Calculated properties

According to RPBE on r2SCAN geometries, substitutional Pt on the Hf site in amorphous Hf41Si11N48 (mean over sites) (remark: not checked against measurements; a learned potential made the glass; some hops differ from the host atom's; some hops don't start from their lowest state; sites were chosen for an easy hop of the host's atom) has a binding energy to a neighbouring Hf vacancy (positive if they attract) of -0.78 eV.